Computed values

ZrN (space group Fm-3m), in biaxial tension in (110), equal strains in the plane, free along its normal by RPBE → mean in-plane true stress (at 0.8% biaxial strain) 3.53 GPa, mean in-plane true stress (at 2% biaxial strain) 8.44 GPa, mean in-plane true stress (at 4% biaxial strain) 16.0 GPa, mean in-plane true stress (at 6% biaxial strain) 22.8 GPa, mean in-plane true stress (at 8% biaxial strain) 28.4 GPa
CSi (space group No. 216), in biaxial tension in (110), equal strains in the plane, free along its normal by GGA-PBEsol → mean in-plane true stress (at 12% biaxial strain) 41.8 GPa, mean in-plane true stress (at 14% biaxial strain) 44.0 GPa, mean in-plane true stress (at 16% biaxial strain) 45.2 GPa, mean in-plane true stress (at 18% biaxial strain) 45.4 GPa, mean in-plane true stress (at 20% biaxial strain) 44.7 GPa, mean in-plane true stress (at 22% biaxial strain) 43.2 GPa
AlAs (space group No. 216), in biaxial tension in (111), equal strains in the plane, free along its normal by RPBE → mean in-plane true stress (at 24% biaxial strain) 11.7 GPa, mean in-plane true stress (at 26% biaxial strain) 11.4 GPa
Al₃Sc (space group No. 221), L12 structure, in biaxial tension in (111), equal strains in the plane, free along its normal by RPBE (remark: past the first instability in r2SCAN) → mean in-plane true stress (at 24% biaxial strain) 12.2 GPa, mean in-plane true stress (at 26% biaxial strain) 11.7 GPa